{"formula": "nitrogen-on-oxygen substitutional defect in Ga2O3 (amorphous)", "case": "charge +1, as N bonded to an O, with O bonded to Ga at 1.86 Å, and N bonded to Ga at 1.90 Å, Ga at 2.00 Å, Ga at 2.03 Å", "xc": "r2SCAN", "remark": "a learned potential made the glass", "d(O–N) [Å]": 1.485, "highest harmonic vibrational frequency of the defect atoms (host fixed) [cm⁻¹]": 876, "net Bader charge of that oxygen atom [e]": -0.86, "net Bader charge of that nitrogen atom [e]": -0.95}
{"formula": "amorphous gallium zinc oxide (1:1 Ga:Zn) with one O replaced by N", "case": "charge +1, as N bonded to an O, with O bonded to Zn at 1.91 Å, Zn at 2.11 Å, and N bonded to Ga at 1.88 Å, Zn at 1.92 Å, Zn at 1.97 Å", "xc": "r2SCAN", "remark": "a learned potential made the glass", "d(O–N) [Å]": 1.504, "highest harmonic vibrational frequency of the defect atoms (host fixed) [cm⁻¹]": 837, "net Bader charge of that oxygen atom [e]": -0.89, "net Bader charge of that nitrogen atom [e]": -0.90}
{"formula": "amorphous indium gallium oxide (1:1 In:Ga) with one O replaced by N", "case": "charge +1, as N bonded to an O, with O bonded to In at 2.17 Å, In at 2.23 Å, and N bonded to Ga at 1.90 Å, Ga at 2.08 Å, In at 2.13 Å", "xc": "r2SCAN", "remark": "a learned potential made the glass", "d(O–N) [Å]": 1.528, "highest harmonic vibrational frequency of the defect atoms (host fixed) [cm⁻¹]": 773, "net Bader charge of that oxygen atom [e]": -0.90, "net Bader charge of that nitrogen atom [e]": -0.92}
{"formula": "nitrogen-on-oxygen substitutional defect in InGaZnO4 (amorphous)", "case": "charge +1, as N bonded to an O, with O bonded to Zn at 2.10 Å, In at 2.12 Å, and N bonded to Ga at 1.92 Å, Zn at 1.99 Å, In at 2.17 Å", "xc": "r2SCAN", "remark": "a learned potential made the glass", "d(O–N) [Å]": 1.494, "highest harmonic vibrational frequency of the defect atoms (host fixed) [cm⁻¹]": 848, "net Bader charge of that oxygen atom [e]": -0.89, "net Bader charge of that nitrogen atom [e]": -0.89}
{"formula": "one N atom replacing one O atom in amorphous In-Ga-Zn oxide (In:Ga:Zn atomic ratio 3:1:1)", "case": "charge +1, as N bonded to an O, with O bonded to In at 2.08 Å, In at 2.19 Å, and N bonded to In at 2.17 Å, In at 2.18 Å, In at 2.23 Å", "xc": "r2SCAN", "remark": "a learned potential made the glass", "d(O–N) [Å]": 1.477, "highest harmonic vibrational frequency of the defect atoms (host fixed) [cm⁻¹]": 868, "net Bader charge of that oxygen atom [e]": -0.88, "net Bader charge of that nitrogen atom [e]": -0.87}
{"formula": "amorphous indium zinc oxide (1:2 In:Zn) with one O replaced by N", "case": "charge +1, as N bonded to an O, with O bonded to Zn at 1.95 Å, Zn at 1.96 Å, and N bonded to Zn at 1.92 Å, Zn at 1.96 Å, Zn at 1.98 Å", "xc": "r2SCAN", "remark": "a learned potential made the glass", "d(O–N) [Å]": 1.550, "highest harmonic vibrational frequency of the defect atoms (host fixed) [cm⁻¹]": 723, "net Bader charge of that oxygen atom [e]": -0.88, "net Bader charge of that nitrogen atom [e]": -0.87}
{"formula": "one N atom replacing one O atom in amorphous In-Ga-Zn oxide (In:Ga:Zn atomic ratio 1:3:2)", "case": "charge +1, as N bonded to an O, with O bonded to Zn at 1.99 Å, Ga at 2.04 Å, and N bonded to Ga at 1.88 Å, Zn at 1.96 Å, Zn at 1.97 Å", "xc": "r2SCAN", "remark": "a learned potential made the glass", "d(O–N) [Å]": 1.496, "highest harmonic vibrational frequency of the defect atoms (host fixed) [cm⁻¹]": 856, "net Bader charge of that oxygen atom [e]": -0.90, "net Bader charge of that nitrogen atom [e]": -0.91}
{"formula": "one N atom replacing one O atom in amorphous In-Ga-Zn oxide (In:Ga:Zn atomic ratio 1:1:2)", "case": "charge +1, as N bonded to an O, with O bonded to Ga at 1.96 Å, Zn at 2.28 Å, In at 2.35 Å, and N bonded to Zn at 1.91 Å, Ga at 1.96 Å, In at 2.15 Å", "xc": "r2SCAN", "remark": "a learned potential made the glass; the holes would rather be in the valence band", "d(O–N) [Å]": 1.539, "highest harmonic vibrational frequency of the defect atoms (host fixed) [cm⁻¹]": 757, "net Bader charge of that oxygen atom [e]": -0.88, "net Bader charge of that nitrogen atom [e]": -0.91}
{"formula": "N on O's site in amorphous Ga-Zn oxide (Ga:Zn = 1:2)", "case": "charge +1, as N bonded to an O, with O bonded to Ga at 1.94 Å, Zn at 2.07 Å, and N bonded to Zn at 1.93 Å, Zn at 1.97 Å, Zn at 2.02 Å", "xc": "r2SCAN", "remark": "a learned potential made the glass", "d(O–N) [Å]": 1.560, "highest harmonic vibrational frequency of the defect atoms (host fixed) [cm⁻¹]": 697, "net Bader charge of that oxygen atom [e]": -0.93, "net Bader charge of that nitrogen atom [e]": -0.89}
{"formula": "N on O's site in amorphous In-Ga-Zn oxide (In:Ga:Zn = 2:1:2)", "case": "charge +1, as N bonded to an O, with O bonded to Zn at 1.92 Å, In at 2.51 Å, and N bonded to Zn at 2.00 Å, In at 2.15 Å, In at 2.29 Å", "xc": "r2SCAN", "remark": "a learned potential made the glass", "d(O–N) [Å]": 1.546, "highest harmonic vibrational frequency of the defect atoms (host fixed) [cm⁻¹]": 734, "net Bader charge of that oxygen atom [e]": -0.90, "net Bader charge of that nitrogen atom [e]": -0.88}
{"formula": "amorphous indium zinc oxide (1:1 In:Zn) with one O replaced by N", "case": "charge +1, as N bonded to an O, with O bonded to In at 2.21 Å, In at 2.23 Å, and N bonded to In at 2.14 Å, In at 2.32 Å, In at 2.37 Å", "xc": "r2SCAN", "remark": "a learned potential made the glass", "d(O–N) [Å]": 1.494, "highest harmonic vibrational frequency of the defect atoms (host fixed) [cm⁻¹]": 765, "net Bader charge of that oxygen atom [e]": -0.87, "net Bader charge of that nitrogen atom [e]": -0.83}
{"formula": "amorphous indium zinc oxide (2:1 In:Zn) with one O replaced by N", "case": "charge +1, as N bonded to an O, with O bonded to In at 2.17 Å, In at 2.25 Å, and N bonded to Zn at 2.01 Å, In at 2.17 Å, In at 2.34 Å", "xc": "r2SCAN", "remark": "a learned potential made the glass", "d(O–N) [Å]": 1.530, "highest harmonic vibrational frequency of the defect atoms (host fixed) [cm⁻¹]": 733, "net Bader charge of that oxygen atom [e]": -0.90, "net Bader charge of that nitrogen atom [e]": -0.84}
{"formula": "amorphous indium gallium oxide (1:2 In:Ga) with one O replaced by N", "case": "charge +1, as N bonded to an O, with O bonded to Ga at 1.85 Å, Ga at 2.22 Å, and N bonded to Ga at 1.95 Å, Ga at 1.98 Å, Ga at 2.08 Å", "xc": "r2SCAN", "remark": "a learned potential made the glass", "d(O–N) [Å]": 1.522, "highest harmonic vibrational frequency of the defect atoms (host fixed) [cm⁻¹]": 814, "net Bader charge of that oxygen atom [e]": -0.90, "net Bader charge of that nitrogen atom [e]": -0.97}
{"formula": "N on O's site in amorphous Ga-Zn oxide (Ga:Zn = 2:1)", "case": "charge +1, as N bonded to an O, with O bonded to Ga at 1.86 Å, Ga at 2.26 Å, and N bonded to Ga at 1.88 Å, Ga at 1.89 Å, Zn at 2.16 Å", "xc": "r2SCAN", "remark": "a learned potential made the glass", "d(O–N) [Å]": 1.539, "highest harmonic vibrational frequency of the defect atoms (host fixed) [cm⁻¹]": 792, "net Bader charge of that oxygen atom [e]": -0.89, "net Bader charge of that nitrogen atom [e]": -0.90}
{"formula": "one N atom replacing one O atom in amorphous In-Ga-Zn oxide (In:Ga:Zn atomic ratio 10:1:1)", "case": "charge +1, as N bonded to an O, with O bonded to Zn at 2.03 Å, In at 2.11 Å, and N bonded to In at 2.12 Å, In at 2.18 Å, In at 2.36 Å", "xc": "r2SCAN", "remark": "a learned potential made the glass", "d(O–N) [Å]": 1.555, "highest harmonic vibrational frequency of the defect atoms (host fixed) [cm⁻¹]": 720, "net Bader charge of that oxygen atom [e]": -0.89, "net Bader charge of that nitrogen atom [e]": -0.88}
{"formula": "one N atom replacing one O atom in amorphous In-Ga-Zn oxide (In:Ga:Zn atomic ratio 5:1:3)", "case": "charge +1, as N bonded to an O, with O bonded to In at 2.04 Å, Ga at 2.16 Å, Zn at 2.43 Å, and N bonded to Zn at 1.91 Å, Zn at 1.99 Å, In at 2.18 Å", "xc": "r2SCAN", "remark": "a learned potential made the glass", "d(O–N) [Å]": 1.534, "highest harmonic vibrational frequency of the defect atoms (host fixed) [cm⁻¹]": 744, "net Bader charge of that oxygen atom [e]": -0.89, "net Bader charge of that nitrogen atom [e]": -0.88}
{"formula": "N on O's site in amorphous In-Ga-Zn oxide (In:Ga:Zn = 2:3:1)", "case": "charge +1, as N bonded to an O, with O bonded to Ga at 2.11 Å, Ga at 2.17 Å, In at 2.32 Å, and N bonded to Ga at 1.92 Å, Ga at 1.93 Å, Ga at 2.14 Å", "xc": "r2SCAN", "remark": "a learned potential made the glass", "d(O–N) [Å]": 1.556, "highest harmonic vibrational frequency of the defect atoms (host fixed) [cm⁻¹]": 762, "net Bader charge of that oxygen atom [e]": -0.90, "net Bader charge of that nitrogen atom [e]": -1.01}
{"formula": "one N atom replacing one O atom in amorphous In-Ga-Zn oxide (In:Ga:Zn atomic ratio 2:1:1)", "case": "charge +1, as N bonded to an O, with O bonded to In at 2.07 Å, In at 2.36 Å, and N bonded to Zn at 1.93 Å, In at 2.10 Å, In at 2.16 Å", "xc": "r2SCAN", "remark": "a learned potential made the glass", "d(O–N) [Å]": 1.502, "highest harmonic vibrational frequency of the defect atoms (host fixed) [cm⁻¹]": 820, "net Bader charge of that oxygen atom [e]": -0.86, "net Bader charge of that nitrogen atom [e]": -0.88}
{"formula": "one N atom replacing one O atom in amorphous In-Ga-Zn oxide (In:Ga:Zn atomic ratio 4:2:3)", "case": "charge +1, as N bonded to an O, with O bonded to Zn at 1.98 Å, In at 2.12 Å, Zn at 2.30 Å, and N bonded to Ga at 1.98 Å, Zn at 2.05 Å, In at 2.24 Å", "xc": "r2SCAN", "remark": "a learned potential made the glass", "d(O–N) [Å]": 1.561, "highest harmonic vibrational frequency of the defect atoms (host fixed) [cm⁻¹]": 699, "net Bader charge of that oxygen atom [e]": -0.92, "net Bader charge of that nitrogen atom [e]": -0.89}
{"formula": "amorphous indium gallium oxide (2:1 In:Ga) with one O replaced by N", "case": "charge +1, as N bonded to an O, with O bonded to In at 2.23 Å, In at 2.30 Å, and N bonded to Ga at 1.89 Å, Ga at 1.93 Å, Ga at 2.29 Å", "xc": "r2SCAN", "remark": "a learned potential made the glass", "d(O–N) [Å]": 1.529, "highest harmonic vibrational frequency of the defect atoms (host fixed) [cm⁻¹]": 768, "net Bader charge of that oxygen atom [e]": -0.89, "net Bader charge of that nitrogen atom [e]": -0.97}
{"formula": "one N atom replacing one O atom in amorphous In-Ga-Zn oxide (In:Ga:Zn atomic ratio 4:1:1)", "case": "charge +1, as N bonded to an O, with O bonded to Ga at 1.91 Å, In at 2.10 Å, In at 2.46 Å, and N bonded to In at 2.10 Å, In at 2.13 Å", "xc": "r2SCAN", "remark": "a learned potential made the glass", "d(O–N) [Å]": 1.548, "highest harmonic vibrational frequency of the defect atoms (host fixed) [cm⁻¹]": 762, "net Bader charge of that oxygen atom [e]": -0.94, "net Bader charge of that nitrogen atom [e]": -0.87}
{"formula": "N on O's site in amorphous In-Ga-Zn oxide (In:Ga:Zn = 5:1:6)", "case": "charge +1, as N bonded to an O, with O bonded to In at 2.16 Å, In at 2.54 Å, and N bonded to Zn at 2.04 Å, In at 2.14 Å, In at 2.26 Å", "xc": "r2SCAN", "remark": "a learned potential made the glass; the holes would rather be in the valence band", "d(O–N) [Å]": 1.514, "highest harmonic vibrational frequency of the defect atoms (host fixed) [cm⁻¹]": 692, "net Bader charge of that oxygen atom [e]": -0.82, "net Bader charge of that nitrogen atom [e]": -0.83}
{"formula": "N on O's site in amorphous In-Zn oxide (In:Zn = 5:1)", "case": "charge +1, as N bonded to an O, with O bonded to In at 2.15 Å, In at 2.32 Å, and N bonded to Zn at 1.97 Å, In at 2.27 Å, In at 2.31 Å", "xc": "r2SCAN", "remark": "a learned potential made the glass; in a larger cell the conduction band may take its electrons", "d(O–N) [Å]": 1.522, "highest harmonic vibrational frequency of the defect atoms (host fixed) [cm⁻¹]": 732, "net Bader charge of that oxygen atom [e]": -0.88, "net Bader charge of that nitrogen atom [e]": -0.87}
{"formula": "N on O's site in amorphous In-Zn oxide (In:Zn = 1:3)", "case": "charge +1, as N bonded to an O, with O bonded to Zn at 2.02 Å, Zn at 2.04 Å, Zn at 2.33 Å, and N bonded to Zn at 1.97 Å, Zn at 1.97 Å, In at 2.12 Å", "xc": "r2SCAN", "remark": "a learned potential made the glass", "d(O–N) [Å]": 1.528, "highest harmonic vibrational frequency of the defect atoms (host fixed) [cm⁻¹]": 754, "net Bader charge of that oxygen atom [e]": -0.90, "net Bader charge of that nitrogen atom [e]": -0.85}